1. KNaRhH5 (Cm): r²SCAN maximum phonon frequency ω_max at the Gamma point (no NAC) 1881 cm^-1, wavenumber of the most intense infrared absorption band 1200 cm^-1, strength of the most intense infrared absorption line normalised to the summed strength of all lines 52 %, maximum IR mode intensity 7560 km/mol per formula unit, volume-normalised total infrared band strength 136.47 km/mol per Å³
2. monoclinic Sn2Ba2Se3S (Pm): the Wannier-Mott model (on r2SCAN's masses and permittivity) a_exc (Wannier-Mott) 22.8 Å, exciton binding energy in the hydrogenic Wannier model 0.038 eV
3. orthorhombic Lu2Ir2Si (lutetium iridium silicide) (Immm): r2SCAN+rVV10 density ρ 13.68 g/cm³, E_hull (compound itself excluded from the hull) 86 meV atom⁻¹, cohesion energy 6.87 eV/atom, DOS at E_F 0.59 per eV per atom
4. LiLuO2 (I41/amd): HSE06 ε_s 22.5
5. Ra3SnSeS3 (R3m): r2SCAN+rVV10 electron band mass 0.64 m_0
6. monoclinic Na3H3O2 (Cm): r²SCAN V/N 10.8 Å^3/atom
7. beta-AlLi: PBEsol phonon-limited electrical resistivity at 300 K in the lowest-resistivity direction 35.23 μΩ-cm, resistivity anisotropy ρ_max/ρ_min 1.00, ρ_ph(77 K) from Ziman's resistivity formula 4.40 μΩ-cm, phonon-limited temperature coefficient of resistivity α (300 K) 0.39 % per K, Drude scattering time τ at 300 K 14.9 fs, PBEsol plasma energy 3.06 eV
8. Li3Pd2H (P-3m1): linear response in r2SCAN electron-phonon coupling strength 0.12
9. cubic CuK2SbCl6 (Fm-3m): r2SCAN+rVV10 electron band mass 0.38 m_0
10. half-Heusler PtYSb: r2SCAN+rVV10 with independent particles and r2SCAN+rVV10's gap ε_∞ (IPA) 17.65, polarization-dependent absorption edge shift 0.00 eV
11. trigonal CaAl2C2 (calcium aluminum carbide) (P-3m1): PBEsol high-frequency dielectric constant 9.08, minimum optical phonon frequency at q = 0 201 cm^-1, maximum zone-center phonon frequency with LO-TO splitting 742 cm^-1, average polar-mode frequency ⟨ω⟩ 306 cm^-1
12. monoclinic Mn4Ca2As3P (C2/m): r2SCAN+rVV10, averaged at 300 K direction-averaged hole mass 0.47 m_0
13. RbAuO (I4/mmm): r²SCAN formation enthalpy -0.94 eV/atom
14. KNaBr2 (R-3m): r2SCAN+rVV10 formation enthalpy -1.88 eV/atom
15. tetragonal LaB2C2 (I4/mcm): r²SCAN net magnetic moment μ 0.00 Bohr magnetons per atom
16. orthorhombic intermetallic Ca3Pd2Zn4Ga5 (Immm): a learned potential, Reuss's bound at 300 K, on a structure that the potential relaxed and DFT didn't Reuss bulk modulus at 300 K from a machine-learning interatomic potential 61.8 GPa